Crystal; Method; Remark; W_sep [J m-2]
2L-VTe₂; r2SCAN+rVV10; this method failed a lab check: work of separation; 0.359